First-principles data

With r2SCAN, we obtain for Al replacing Pb (site 2 of 3) in Pb₃TiO₅ (space group P2₁, monoclinic) (1 in 12) (remark: doubtful: the result may have an error that comes from the set-up or the analysis) a highest spin magnetic moment among all atomic sites of 0.096 Bohr magnetons.
Calculations on Sn replacing vanadium (site 1 of 2) in V₂NbMoTe₈ (space group Pmm2, orthorhombic) (1 in 4) with HSE06 yield a highest spin magnetic moment among all atomic sites of 1.909 Bohr magnetons.